[r2SCAN] Y2Os3B5 (20-1) surface (C2, No. 5): surface energy = 2.2 J/m2